Computed values

PBEsol predicts that VTa2NbO8 in Cmmm (-3% biaxial strain in the (010) plane) has an a of 6.530 Å, a cell length b of 6.895 Å, a unit-cell parameter c of 5.777 Å, a density of 8.092 g cm⁻³, an average nearest-neighbor distance ⟨d_NN⟩ of 1.969 Å and a min. Ta–1NN distance of 1.945 Å.
PBEsol predicts that CuIrF8 in Imm2 (-0.75% uniaxial strain along [100]) has an a of 6.352 Å, a cell length b of 7.458 Å, a unit-cell parameter c of 5.603 Å, a density of 5.102 g cm⁻³, an average nearest-neighbor distance ⟨d_NN⟩ of 1.840 Å and a min. Ir–1NN distance of 1.859 Å.
r2SCAN gives ordered Cd0.2Zn0.8S0.2Se0.8 in Imm2 an a of 4.029 Å, a cell length b of 20.12 Å, a unit-cell parameter c of 5.723 Å, a density of 5.168 g cm⁻³, an average nearest-neighbor distance ⟨d_NN⟩ of 2.425 Å and a min. Zn–1NN distance of 2.332 Å.
PBEsol predicts that ordered GaP0.25As0.75 in Pc (+2% biaxial strain in the (010) plane) has an a of 6.998 Å, a cell length b of 7.847 Å, a unit-cell parameter c of 6.997 Å, a density of 4.900 g cm⁻³, an average nearest-neighbor distance ⟨d_NN⟩ of 2.422 Å and a min. As–1NN distance of 2.445 Å.
PBEsol gives AgLiF4 in P2_1/c (at 5 GPa) an a of 5.215 Å, a cell length b of 6.948 Å, a unit-cell parameter c of 8.645 Å, a density of 4.597 g cm⁻³, an average nearest-neighbor distance ⟨d_NN⟩ of 1.872 Å and a min. F–1NN distance of 1.845 Å.
Experimentally, Al4Sr (I4/mmm) has a = 4.46 Å (BaAl4 type (D1_3), X-ray diffraction) and a density of 2.948 g/cm³ (X-ray density). PBEsol gives Al4Sr in I4/mmm an a of 4.413 Å, a unit-cell parameter c of 11.20 Å, a density of 2.979 g cm⁻³, an average nearest-neighbor distance ⟨d_NN⟩ of 2.780 Å, a min. Sr–1NN distance of 3.379 Å and a maximum distance from Sr to its first-shell neighbors of 3.564 Å.
r2SCAN gives WRu3O8 in P2/m an a of 4.582 Å, a cell length b of 3.055 Å, a unit-cell parameter c of 9.208 Å, a density of 7.923 g cm⁻³, an average nearest-neighbor distance ⟨d_NN⟩ of 1.932 Å and a conventional unit cell angle β of 90.53 °.
Experiment gives AlTi4N3 (P63/mmc) a = 2.99, c = 23.37 Å and a density of 4.76 g/cm³ (theoretical density from lattice parameters). PBE predicts that 413 MAX phase AlTi4N3 has an a of 2.993 Å, a unit-cell parameter c of 23.47 Å, a density of 4.752 g cm⁻³ and an average nearest-neighbor distance ⟨d_NN⟩ of 2.186 Å.